| Crystal | Symmetry | System | Method | Result |
|---|---|---|---|---|
| Al7 Mo1 Pt3 W1 | P312 | Ga_Pt defect (site 2 of 3), 11.1% Ga doping | DFT (LDA) | DOS within ~0.4 eV of E_F 0.481 states/eV per atom |
| tetragonal SnO | - | neutral v_Sn defect, calculated in a cell of 32 atoms | vdW-DF-C09 | DOS within ~0.4 eV of E_F 0.124 states/eV per atom |
| HfZr2TiSi4 | Pm | neutral Hf vacancy, 32-atom cell | DFT (r2SCAN) | DOS within ~0.4 eV of E_F 0.394 states/eV per atom |
| Co1 Ir1 Ru2 | P3m1 | - | DFT (PBEsol) | DOS within ~0.4 eV of E_F 1.036 states/eV per atom; spin polarisation in the vicinity of the Fermi level -7.21 %; highest spin moment of any atom 1.724 μ_B |
| Ge1 S3 Se1 Zr1 | P3m1 | P_S defect (site 2 of 3), 8.33% P doping | DFT (LDA) | DOS within ~0.4 eV of E_F 0.256 states/eV per atom |
| Co1 Ni1 Te2 | P-3m1 | - | DFT (PBE) | DOS within ~0.4 eV of E_F 0.815 states/eV per atom |
| Ag3 Au1 | P-3m1 | - | DFT (LDA) | DOS within ~0.4 eV of E_F 0.266 states/eV per atom; highest Gamma-point phonon wavenumber of the calculated cell 186.9 cm^-1; mixing energy relative to Au and Ag in the P63/mmc structure -23.70 meV per atom |
| ordered Hf0.5Ti0.5GeSi | F222 | neutral C_i defect, calculated in a cell of 36 atoms | DFT (PBEsol) | DOS within ~0.4 eV of E_F 0.341 states/eV per atom |
| MoPtTe4 | P-6m2 | Nb substituting for Mo, 1 in 4 | DFT (LDA) | DOS within ~0.4 eV of E_F 0.464 states/eV per atom |
| Ba2 Cu2 La1 O8 Ta1 | P4/mmm | F_O defect (2-fold site), 1 out of 16 | WC | DOS within ~0.4 eV of E_F 0.092 states/eV per atom |
| InBAl2Sb4 | Pmm2 | - | DFT (LDA) | DOS within ~0.4 eV of E_F 0.059 states/eV per atom |
| Pd2 Si1 | Pnma | Au_Pd defect (4-fold site), 1 out of 16 | DFT (PBEsol) | DOS within ~0.4 eV of E_F 0.172 states/eV per atom |